Calculated properties

(101)-oriented α-cristobalite SiO₂ with surface concentrations of 2.4 × 10¹⁴ OSi(CH3)3/cm² and 2.4 × 10¹⁴ OH/cm², surface C atom (bonded to 3 H, and to C of the adsorbate; 1.1 Å below the adsorbate-free surface's top heavy atom) beside reacted EtCOOH (turned into C4H9O2 (with CH3 from the slab, on Si)), coverage 0.61 per nm² by HSE06 ΔSCF on r2SCAN+rVV10 geometries (remark: its lab check passed, but had no case like this; one of several forms of this termination; other products may be lower) => C 1s XPS binding energy referred to the vacuum level of the surface before adsorption and calibrated to a single measured peak 289.35 eV